Simulation summary

At the rev-vdW-DF2 level, F at a subsurface interstitial site of the Al/Sc-terminated Al<sub>3</sub>Sc(111) surface (F in its lowest-energy position at 2.15–4.3 Å depth, 1.1 atoms nm⁻²) shows a height of F above the clean surface's top atoms of -3.22 Å, a distance from F to the nearest Al of 1.96 Å, a distance from F to the nearest Sc of 2.20 Å and a Bader charge of F of -1.11 e.
At the rev-vdW-DF2 level, F-doped stepped Mo(321) (one dopant atom on the Mo site 0.7 Å below the surface) (F displaced from the lattice site after relaxation) (remark: metastable, as the impurity lies lower away from the site) shows a height of F above the clean surface's top atoms of 0.25 Å, a displacement of F from the lattice site of 1.79 Å, a distance from F to the nearest Mo of 2.06 Å, a Bader charge of F of -0.72 e and a largest displacement of a host atom of 0.09 Å.
At the rev-vdW-DF2 level, F in place of one Si atom 0.3 Å below the Si-terminated C49-TiSi2(021) surface (axes a < c < b, F relaxes off the site) (remark: the real surface would probably be partly covered by its own adatoms) shows a height of F above the clean surface's top atoms of 0.75 Å, a displacement of F from the lattice site of 1.83 Å, a distance from F to the nearest Ti of 1.80 Å, a Bader charge of F of -0.65 e and a largest displacement of a host atom of 0.26 Å.
According to rev-vdW-DF2, F(ads) on the (Al,Ni)-terminated (110) face of NiAl (least tightly bound of 7 adsorbed F per cell (10.0 per nm²), on its energetically most favorable site, with the others kept on the surface) (remark: metastable, as a structure with a displaced host atom lies lower) has a height of F above the clean surface's top atoms of 0.90 Å, a distance from F to the nearest Al of 1.79 Å, a distance from F to the nearest Ni of 2.20 Å, a distance from F to the nearest other F of the layer of 2.56 Å and a Bader charge of F of -0.83 e.
At the rev-vdW-DF2 level, a stepped Ir(211) slab with one F-for-Ir substitution in its topmost atomic plane (F displaced from the lattice site after relaxation) (remark: metastable, as the impurity lies lower away from the site) shows a height of F above the clean surface's top atoms of 0.92 Å, a displacement of F from the lattice site of 2.18 Å, a distance from F to the nearest Ir of 2.16 Å, a Bader charge of F of -0.58 e and a largest displacement of a host atom of 0.14 Å.